First-principles data

| crystal | case | functional | remark | per-cell infrared absorption intensity summed over x and y in the surface plane [km/mol] |
|---|---|---|---|---|
| Si(100)-(2×1) surface made up of H–Si–Si–NH2 dimers with all NH2 groups on one side of the row | band of the scissor of NH2 bonded to Hf and Si (one mode per cell) at the reacting site after the step N-H* + HfCl4 → N-HfCl3* + HCl, 1.2 nm² supercell | PBEsol | not checked against measurements; the product may have lower forms; rough, from few k-points | 70 |
| (101) surface of α-cristobalite SiO2 with 4.9 Q³ silanols/nm² | band of the symmetric Ru-C stretch of CH bonded to two C and Ru (one mode per cell) at the reacting site after the step O-H* + RuCp2 → O-Ru(C5H5)* + CpH, 1.6 nm² supercell | PBEsol | not checked against measurements; the product may have lower forms; less sure, as it couples to atoms that were held; rough, from few k-points | 8.2 |